Simulation summary

| Compound | Symmetry | Case | experiment | Functional | Remark | Result |
|---|---|---|---|---|---|---|
| Al-doped polar orthorhombic Hf0.5Zr0.5O2 (Pca2₁) with Al on 6.25% of cation sites and charge-compensating vacancies on 1.56% of O sites | - | (001) film, +2% biaxial strain, Hf15Zr15Al2O63 SQS cell, homogeneous polarization switching via Pbcm with O crossing the cation planes | - | PBEsol | not checked against measurements | switching barrier 163.7 meV per formula unit; energy of the reversed state relative to the start, with the dopants left in place 8.6 meV per formula unit; spontaneous polarization (half the charge switched along c) 74.7 μC/cm² |
| amorphous Ga-Zn-O with Ga:Zn = 1:1 | - | O atom (of a hydroxyl; neighbours Ga at 1.86 Å (which has 4 O), Zn at 2.14 Å (5 O); H at 0.979 Å; 0.98 Å from the defect) at interstitial H (charge -1; as a hydroxyl; nearest metals Ga at 2.3 Å, Zn at 2.5 Å, Zn at 2.8 Å, Zn at 2.9 Å and Zn at 3.0 Å) | - | HSE06 ΔSCF on r2SCAN geometries | a learned potential made the glass; metals trap two of the electrons, and in HSE06 such forms are almost never as stable as charge +1; includes a lasting rearrangement of the glass; without the cell's charged background, about 0.2 eV higher per unit of positive charge | core-level O 1s binding-energy shift (relative to its element's mean in the defect-free film) 1.03 eV |
| bare W(110) | - | reaction Hf(MeCp)2Me(OMe) → C14H19HfO* + H* (by C-H scission; Hf(MeCp)2Me(OMe) = methoxo(methyl)bis(methylcyclopentadienyl)hafnium), 1.13 nm² cell | - | optB88-vdW//r2SCAN+rVV10 | r2SCAN+rVV10 missed its lab check on barriers; crowded by its periodic images | transition-state energy (relative to the separated reactants) -2.24 eV |
| isolated system of one neutral oxygen atom and one neutral copper atom | - | lowest electronic state found, relative to the separated-atom limit | - | scalar-relativistic MP2 | not checked against measurements | interaction energy (0.9 Å apart) 45.27 eV; interaction energy (1 Å apart) 25.66 eV; interaction energy (1.1 Å apart) 13.50 eV; interaction energy (1.2 Å apart) 5.599 eV; interaction energy (1.3 Å apart) 1.372 eV; interaction energy (1.4 Å apart) -0.895 eV |
| restructured clean β-Ga2O3(010) after a surface uptake of 2.9 HCl nm⁻² | - | surface area of 1.37 nm² per cell | - | r2SCAN+rVV10 | - | mean Bader charge before the modification (surface O bonded to 1 H of the added atoms) -1.21 e; mean Bader charge after the modification (surface O bonded to 1 H of the added atoms) -1.27 e; mean length of the intact back bonds to Ga before the modification (surface O bonded to 1 H of the added atoms) 1.825 Å; mean length of the intact back bonds to Ga after the modification (surface O bonded to 1 H of the added atoms) 1.948 Å |
| filled skutterudite LaOs4Sb12 | - | r2SCAN-relaxed structure | - | LAK | - | product ρλ of resistivity and mean free path (constant mean free path) 37.7 ×10⁻¹⁶ Ω m² |
| wurtzite GaN with In on 33.3% of the cation sites | - | (0001) film at -3% biaxial strain, one quasi-random Ga32In16N48 cell | - | PBEsol | not checked against measurements | electromechanical coupling kt² 0.8 % |
| densified amorphous SiO2 network | - | one CO molecule, one amorphous cell, at its Si9O9 ring bottleneck, nearest atom 2.12 Å from the center in the gas-free matrix, minimum penetrant–matrix distance C–O 2.38 Å | - | PBE0-D3(BJ) on r2SCAN+rVV10 geometries | not checked against measurements; the glass is a bond-switching model | barrier to permeation (highest point of the easiest path through the glass, relative to the free gas) 2.04 eV; barrier to diffusion (highest point of the easiest path through the glass, relative to the lowest site) 1.98 eV |
| clean C54-TiSi2(001) surface | - | reaction MoO2Cl2 → MoO2Cl* + Cl* at a full inhibitor layer of ethanol (bound by EtOH → C2H5O* + H*; 5.1 per nm²), 1.57 nm² periodic slab, gas held at 10 Pa | - | transition-state theory on r2SCAN+rVV10 | not checked against measurements; from a constrained structure, not a true saddle; the slab has a lower form; the top may be a constrained point on the way into the layer; with estimated vibrations | log10 of the prefactor of the reaction from the adsorbed state in s⁻¹ (400 °C) 12.2; log10 of the rate constant of the reaction from the adsorbed state in s⁻¹ (400 °C) 9.5 |
| zinc blende Si0.5Ge0.5 | - | vacant Si site neighboring a B-on-Ge substitution, ordered alloy, total magnetic moment 1 μB for q = 0 and 2 μB for q = -1 | - | r2SCAN | the spin is unsure; this method missed its lab check | transition level above valence band (0/-1) 0.25 eV; transition level below conduction band (0/-1) 0.52 eV |
| amorphous In-Ga-Zn oxide (In:Ga:Zn = 2:1:1) | - | O atom (bonded to 1 In and 2 Zn at 1.88 to 2.09 Å), defect-free, quenched sample 3 | - | HSE06 on r2SCAN geometries | such values missed their lab check; a learned potential made the glass | quadrupole coupling C_Q of ¹⁷O 4.31 MHz |
| V | Im-3m | - | a = 3.02 Å (cubic) | r2SCAN | - | lattice constant a 2.982 Å |
| the gas-phase ligand exchange MoF6 + SiH3N(CH3)2 → Mo(N(CH3)2)F5 + SiH3F | - | - | - | ωB97X-D3(BJ) | - | activation entropy at 298 K and 1 bar (from separated reactants, singlet path) -206.2 J/(mol K); zero-point contribution to the activation enthalpy (from separated reactants, singlet path) 13.7 kJ/mol |
| hydroxylated (-111) surface of monoclinic HfO2 with terminal and bridging OH coverages of 2.3 and 2.3 nm⁻², respectively | - | aniline adsorbed, A = 1.31 nm² per cell | - | HSE06-D3(BJ)//r2SCAN+rVV10 | not checked against measurements | molecular adsorption energy (negative if bound) -1.76 eV |
| CsCl-type MgTl | - | r2SCAN-relaxed structure | - | PBEsol | - | product ρλ of resistivity and mean free path (constant mean free path) 8.79 ×10⁻¹⁶ Ω m² |
| gaseous NMe2Pr⁺ | - | doublet, cation of: N,N-dimethylpropylamine | - | ωB97X-D3(BJ) | - | zero-point energy 4.835 eV |
| clean Rh(111) | - | surface Rh atom (bonded to 9 Rh, and to Si of the adsorbate; 0.1 Å above the adsorbate-free surface's top heavy atom; one of 3 alike) beside reacted SiI4 (split into ISi (on Rh) and 3 × I (on Rh)), surface coverage 1.01 nm⁻² | - | r2SCAN ΔSCF on r2SCAN+rVV10 geometries | its lab check passed, but had no case like this; other products may be lower | core-level Rh 3d5/2 binding energy (from the Fermi level, calibrated to one measured line) 306.90 eV; core-level Rh 3d5/2 binding-energy shift (relative to the substrate's own line) -0.32 eV; initial-state part of the Rh 3d5/2 shift (relative to the substrate's own line) -0.52 eV; final-state (screening) part of the Rh 3d5/2 shift (relative to the substrate's own line) 0.20 eV |
| m-ZrO2 (P21/c) | - | on a (011) polar-phase template at +3% epitaxial strain, each phase in its own minimum-energy orientation | - | r2SCAN+rVV10 | - | mean Born effective charge of Zr 5.32 e; mean Born effective charge of O -2.66 e |
| thermal ALD of RuAl on Al-terminated RuAl(100) from Ru(tmm)(CO)3, then AlCl3, then H2 | - | doses: 10 Pa for 2 s then 100 Pa for 10 s then 100 Pa for 10 s, with 5 s purges, tmm: trimethylenemethane | - | a mean-field microkinetic model on rev-vdW-DF2 (worse than guessing on published processes) | this model missed its lab check; growth from the precursor alone may be false; the model has no sink for the precursor's carbon, so any that stays limits growth; some by-products' volatility is assumed; no growth of RuAl, with solid C favoured; that may be false, as this functional puts deposition too far uphill | net Al growth per cycle (100 °C) 0.00 atoms/nm²; net Ru growth per cycle (100 °C) 0.00 atoms/nm²; net Al growth per cycle (200 °C) 0.00 atoms/nm²; net Ru growth per cycle (200 °C) 0.00 atoms/nm² |
| bare amorphous InGaZnO4 | - | surface O atom (bonded to Zn and Ga, and to Si of the adsorbate; 0.5 Å below the adsorbate-free surface's top heavy atom) beside intact adsorbed SiH(NMe2)3, coverage 0.86 per nm² | - | HSE06 ΔSCF on r2SCAN+rVV10 geometries | its lab check passed, but had no case like this; one small patch, and a learned potential made the glass; at best metastable, as a reacted form is lower; a bond of the surface opens | core-level O 1s binding energy (from the vacuum level of the adsorbate-free surface, calibrated to one measured line) 535.86 eV; core-level O 1s binding-energy shift (relative to the substrate's own line) -0.18 eV |
| a-InGaZnO (In:Ga:Zn = 5:1:6) | - | Ga atom (bonded to 4 O; 3.24 Å from the defect) at an O vacancy (charge +2; the missing O was bonded to 2 In and 2 Zn; nearest metals Zn at 2.3 Å, In at 2.4 Å, Zn at 2.5 Å, In at 2.6 Å and Zn at 3.0 Å) | - | HSE06 on r2SCAN geometries | such values missed their lab check; a learned potential made the glass | quadrupole coupling C_Q of ⁷¹Ga 22.1 MHz |
| interstitial H near the interface of HfO2 on In-terminated InP(001) | - | 0.1 Å into the amorphous HfO2 from interface 2, the lower cation-terminated (001) face of InP against HfO2, bonded to 1 O at charge +1, bonded to 1 O at charge -1 | - | HSE06 | one site in one model; one charge is only metastable; includes a wider rearrangement of the stack; the H stays a proton, with its electrons on the stack's own atoms; this method missed its lab check | transition level above valence band of InP (+1/-1) 1.47 eV; transition level below conduction band of InP (+1/-1) -0.15 eV; transition level above valence band of amorphous HfO2 (+1/-1) 3.01 eV; transition level below conduction band of amorphous HfO2 (+1/-1) 2.54 eV |
| gas-phase reaction SiF(NMe2)3 → SiF(NMe2)2 + NMe2 | - | - | - | CCSD(T)//PBE0-D3(BJ) | not checked against measurements | bond dissociation enthalpy at 298 K 426.7 kJ/mol |
| wurtzite polymorph of GaN with 2.08 vacancies per 100 cation sites charge-balanced by 2.08 vacancies per 100 N sites | - | fully relaxed Ga47N47 supercell | - | r2SCAN+rVV10 | the same calculation in HSE06 missed its lab check | computed band gap (counting any defect levels) 0.80 eV |